Simulation summary

compound & space group & method & result \\
\hline
Zr$_2$Rh$_4$FeNi & Cmmm & GGA-PBEsol & DOS within ~0.2 eV of E$_F$ 0.772 states/eV per atom; DOS spin polarization near E$_F$ -5.84 %; maximum local spin moment 2.980 μB \\
InGa$_3$NAs$_3$ & P3m1 & GGA-PBEsol & atomic volume 21.0 Å3/atom \\